Calculated properties

At the r²SCAN level, Cu2Fe in I4/mmm shows a magnetization of 0.96 T and a spin polarization of the density of states at the Fermi level of -49 %.

At the r²SCAN level, La6NiRuIn2 in R-3 shows a real part ε_1 of the complex permittivity for 633 nm light of -2.4 and an Im(ε) at 633 nm of 22.

At the r²SCAN level, NbZr5 in Cmmm (remark: metallic, and in good metals electrons carry most of the heat) shows a B/G of 3.65, a longitudinal wave speed c_L of 4.33 km/s, a shear-wave speed c_s of 1.94 km/s, a mean sound speed of 2.19 km/s, a θ_Debye of 231 K and a minimum lattice thermal conductivity of 0.58 W/(m·K).

At the r2SCAN+U level, SnNiK2O4 in C2 shows an electron effective mass m_n* (density of states) of 0.27 m_0, a N_c at 300 K of 3.5e+18 cm⁻³, an energy of the next same-spin conduction band above the lowest conduction band of 1.14 eV, an absolute energy difference between the majority- and minority-spin conduction band edges of 0.06 eV, a m_h of 2.8 m_0 and a density of states effective mass of holes of 2.3 m_0.

According to r²SCAN, In12RhLa4 in Im-3m has a density of states at the Fermi level of 0.33 per eV per atom.

According to r2SCAN+rVV10, C15H19AgBrN3O in P-1 has a m_e* at 2° from a of 2.7 m_0 and an electron effective mass in a direction tilted 3 degrees from the perpendicular to the ab plane of 15 m_0.

According to r²SCAN, Cu3MnCa2As4 in P-4m2 has a formation enthalpy of -0.6 eV per atom.

At the r²SCAN level, Ru8Y3B6 in Fmmm shows a plasma energy of 2.97 eV, a square root of the mean-square Fermi velocity of 2.67 ×10⁵ m/s, an interconnect figure of merit ρλ of 16.2 ×10⁻¹⁶ Ω m², a min. plasma freq. of 2.82 eV, a maximum Drude plasma frequency of 3.09 eV and an electrical resistivity times electron mean free path (ρ·λ) for transport along the best axis of 14.5 ×10⁻¹⁶ Ω m².